{"compound": "Ru5Al6", "space_group": "Immm", "method": "PET-OMat-S (machine-learned potential)", "modulus of rigidity (Hill average) [GPa]": 80.61, "Hill-averaged Young's modulus [GPa]": 208.3, "Poisson's ratio ν_H in the Hill approximation": 0.292, "isotropic aggregate V_P [km/s]": 6.300, "isotropic aggregate V_S [km/s]": 3.414, "Debye temperature Θ_D from the average sound velocity [K]": 464.4}
{"compound": "AgGa2S3I", "space_group": "Cm", "method": "PET-MAD-S 1.6 (machine-learned potential)", "modulus of rigidity (Hill average) [GPa]": 18.22, "Hill-averaged Young's modulus [GPa]": 47.24, "Poisson's ratio ν_H in the Hill approximation": 0.297, "isotropic aggregate V_P [km/s]": 3.735, "isotropic aggregate V_S [km/s]": 2.008, "Debye temperature Θ_D from the average sound velocity [K]": 229.2}
{"compound": "CaHfN2", "space_group": "Pmmn", "method": "r2SCAN", "remark": "doubtful: two programs disagree under PBEsol", "modulus of rigidity (Hill average) [GPa]": 33.71, "Hill-averaged Young's modulus [GPa]": 93.13, "Poisson's ratio ν_H in the Hill approximation": 0.381, "isotropic aggregate V_P [km/s]": 5.182, "isotropic aggregate V_S [km/s]": 2.271, "Debye temperature Θ_D from the average sound velocity [K]": 305.1}
{"compound": "Nb5WSi4", "space_group": "P4/mmm", "method": "PET-OMat-S (machine-learned potential)", "modulus of rigidity (Hill average) [GPa]": 23.89, "Hill-averaged Young's modulus [GPa]": 68.55, "single-crystal elastic constant C11 [GPa]": 227.5, "single-crystal elastic constant C12 [GPa]": 168.7, "single-crystal elastic constant C13 [GPa]": 124.2, "single-crystal elastic constant C33 [GPa]": 287.4}
{"compound": "ZnY2GeN4", "space_group": "I-42m", "method": "SevenNet-0 (machine-learned potential)", "modulus of rigidity (Hill average) [GPa]": 32.34, "Hill-averaged Young's modulus [GPa]": 88.49, "single-crystal elastic constant C11 [GPa]": 159.2, "single-crystal elastic constant C12 [GPa]": 96.56, "single-crystal elastic constant C13 [GPa]": 97.10, "single-crystal elastic constant C33 [GPa]": 120.1}
{"compound": "Mg2Zn2S3Se", "space_group": "Cmm2", "method": "MACE-MPA-0 (machine-learned potential)", "modulus of rigidity (Hill average) [GPa]": 23.72, "Hill-averaged Young's modulus [GPa]": 62.81, "Poisson's ratio ν_H in the Hill approximation": 0.324, "isotropic aggregate V_P [km/s]": 5.291, "isotropic aggregate V_S [km/s]": 2.699, "Debye temperature Θ_D from the average sound velocity [K]": 318.4}
{"compound": "Fe3CoPt2Ni2", "space_group": "Pmmm", "method": "EAM (force field)", "modulus of rigidity (Hill average) [GPa]": 46.07, "Hill-averaged Young's modulus [GPa]": 127.3, "Poisson's ratio ν_H in the Hill approximation": 0.382, "isotropic aggregate V_P [km/s]": 4.304, "isotropic aggregate V_S [km/s]": 1.883, "Debye temperature Θ_D from the average sound velocity [K]": 278.6}
{"compound": "Ti3TaCo4", "space_group": "R-3m", "method": "EAM (force field)", "modulus of rigidity (Hill average) [GPa]": 28.36, "Hill-averaged Young's modulus [GPa]": 79.70, "single-crystal elastic constant C11 [GPa]": 229.5, "single-crystal elastic constant C12 [GPa]": 110.5, "single-crystal elastic constant C13 [GPa]": 80.05, "single-crystal elastic constant C33 [GPa]": 261.1}
{"compound": "FrCrTe2", "space_group": "R-3m", "system": "at the lattice parameters of FrCrSe2", "method": "HSE06", "modulus of rigidity (Hill average) [GPa]": 34.20, "Hill-averaged Young's modulus [GPa]": 90.02, "single-crystal elastic constant C11 [GPa]": 123.7, "single-crystal elastic constant C12 [GPa]": 47.17, "single-crystal elastic constant C13 [GPa]": 65.41, "single-crystal elastic constant C33 [GPa]": 136.4}
{"compound": "NiSn8", "space_group": "P-62m", "method": "PET-OMat-S (machine-learned potential)", "modulus of rigidity (Hill average) [GPa]": 3.84, "Hill-averaged Young's modulus [GPa]": 11.19, "single-crystal elastic constant C11 [GPa]": 42.17, "single-crystal elastic constant C12 [GPa]": 41.04, "single-crystal elastic constant C13 [GPa]": 38.73, "single-crystal elastic constant C33 [GPa]": 54.91}
{"compound": "Au4Ga3Pb3", "space_group": "P3m1", "method": "PET-OMAD-S (machine-learned potential)", "modulus of rigidity (Hill average) [GPa]": 12.81, "Hill-averaged Young's modulus [GPa]": 36.24, "single-crystal elastic constant C11 [GPa]": 85.66, "single-crystal elastic constant C12 [GPa]": 63.26, "single-crystal elastic constant C13 [GPa]": 61.28, "single-crystal elastic constant C33 [GPa]": 94.15}
{"compound": "CoRh3P4S4", "space_group": "R3", "method": "PET-OMat-S (machine-learned potential)", "modulus of rigidity (Hill average) [GPa]": 106.7, "Hill-averaged Young's modulus [GPa]": 260.4, "single-crystal elastic constant C11 [GPa]": 292.9, "single-crystal elastic constant C12 [GPa]": 79.58, "single-crystal elastic constant C13 [GPa]": 96.34, "single-crystal elastic constant C33 [GPa]": 266.1}
{"compound": "Ca2Ag2MnNi7", "space_group": "Pm", "method": "MACE-MPA-0 (machine-learned potential)", "modulus of rigidity (Hill average) [GPa]": 50.06, "Hill-averaged Young's modulus [GPa]": 128.1, "Poisson's ratio ν_H in the Hill approximation": 0.279, "isotropic aggregate V_P [km/s]": 4.773, "isotropic aggregate V_S [km/s]": 2.641, "Debye temperature Θ_D from the average sound velocity [K]": 357.7}
{"compound": "Zr2MnNi2", "space_group": "Immm", "method": "MACE-MPA-0 (machine-learned potential)", "modulus of rigidity (Hill average) [GPa]": 30.93, "Hill-averaged Young's modulus [GPa]": 86.16, "Poisson's ratio ν_H in the Hill approximation": 0.393, "isotropic aggregate V_P [km/s]": 4.894, "isotropic aggregate V_S [km/s]": 2.057, "Debye temperature Θ_D from the average sound velocity [K]": 274.2}
{"compound": "Ba2Zr2N5", "space_group": "P4/mmm", "method": "SevenNet-0 (machine-learned potential)", "modulus of rigidity (Hill average) [GPa]": 28.00, "Hill-averaged Young's modulus [GPa]": 76.59, "single-crystal elastic constant C11 [GPa]": 127.8, "single-crystal elastic constant C12 [GPa]": 108.2, "single-crystal elastic constant C13 [GPa]": 69.25, "single-crystal elastic constant C33 [GPa]": 127.4}
{"compound": "Hg3Cd3SSe5", "space_group": "P3m1", "method": "r2SCAN", "modulus of rigidity (Hill average) [GPa]": 14.04, "Hill-averaged Young's modulus [GPa]": 38.63, "single-crystal elastic constant C11 [GPa]": 71.84, "single-crystal elastic constant C12 [GPa]": 45.62, "single-crystal elastic constant C13 [GPa]": 37.58, "single-crystal elastic constant C33 [GPa]": 82.68}
{"compound": "SrB2PbS6", "space_group": "R-3", "method": "MACE-MPA-0 (machine-learned potential)", "modulus of rigidity (Hill average) [GPa]": 9.67, "Hill-averaged Young's modulus [GPa]": 26.47, "single-crystal elastic constant C11 [GPa]": 52.00, "single-crystal elastic constant C12 [GPa]": 27.45, "single-crystal elastic constant C13 [GPa]": 28.11, "single-crystal elastic constant C33 [GPa]": 36.67}
{"compound": "ZrNbSi2Bi2", "space_group": "P4mm", "method": "PET-OMAD-S (machine-learned potential)", "modulus of rigidity (Hill average) [GPa]": 73.32, "Hill-averaged Young's modulus [GPa]": 180.4, "single-crystal elastic constant C11 [GPa]": 181.0, "single-crystal elastic constant C12 [GPa]": 90.00, "single-crystal elastic constant C13 [GPa]": 70.14, "single-crystal elastic constant C33 [GPa]": 181.5}
{"compound": "Sr3SnS", "space_group": "Pm-3m", "method": "PBEsol", "modulus of rigidity (Hill average) [GPa]": 24.16, "Hill-averaged Young's modulus [GPa]": 58.92, "single-crystal elastic constant C11 [GPa]": 90.53, "single-crystal elastic constant C12 [GPa]": 7.21, "single-crystal elastic constant C44 [GPa]": 16.50, "Poisson's ratio ν_H in the Hill approximation": 0.219}
{"compound": "In2Ga2AsSb3", "space_group": "R-3m", "system": "at the lattice parameters of In2Ga2PSb3", "method": "PBEsol", "modulus of rigidity (Hill average) [GPa]": 23.38, "Hill-averaged Young's modulus [GPa]": 63.15, "single-crystal elastic constant C11 [GPa]": 104.8, "single-crystal elastic constant C12 [GPa]": 44.03, "single-crystal elastic constant C13 [GPa]": 61.72, "single-crystal elastic constant C33 [GPa]": 90.90}
{"compound": "CePd2In", "space_group": "Fm-3m", "method": "SevenNet-0 (machine-learned potential)", "remark": "doubtful: the cell is unstable against strain in DFT", "modulus of rigidity (Hill average) [GPa]": 13.81, "Hill-averaged Young's modulus [GPa]": 39.59, "single-crystal elastic constant C11 [GPa]": 105.5, "single-crystal elastic constant C12 [GPa]": 95.93, "single-crystal elastic constant C44 [GPa]": 27.06, "Poisson's ratio ν_H in the Hill approximation": 0.433}
{"compound": "Sr4Zn3Ga", "space_group": "Pmm2", "method": "PET-MAD-S 1.6 (machine-learned potential)", "modulus of rigidity (Hill average) [GPa]": 13.02, "Hill-averaged Young's modulus [GPa]": 33.83, "Poisson's ratio ν_H in the Hill approximation": 0.299, "isotropic aggregate V_P [km/s]": 3.320, "isotropic aggregate V_S [km/s]": 1.779, "Debye temperature Θ_D from the average sound velocity [K]": 188.1}
{"compound": "TaNb2Si6", "space_group": "I212121", "system": "I212121 site ordering, fraction of unlike pairs = 67%", "method": "PET-MAD-S 1.6 (machine-learned potential)", "modulus of rigidity (Hill average) [GPa]": 143.9, "Hill-averaged Young's modulus [GPa]": 333.4, "maximum phonon frequency at Γ (simulation cell) [cm⁻¹]": 391.2, "ΔE vs. C222 order [meV/atom]": 0.590, "Poisson's ratio ν_H in the Hill approximation": 0.158, "isotropic aggregate V_P [km/s]": 7.189}
{"compound": "NaHSe", "space_group": "P21/m", "method": "LDA", "modulus of rigidity (Hill average) [GPa]": 11.81, "Hill-averaged Young's modulus [GPa]": 30.63, "Poisson's ratio ν_H in the Hill approximation": 0.296, "isotropic aggregate V_P [km/s]": 3.558, "isotropic aggregate V_S [km/s]": 1.914}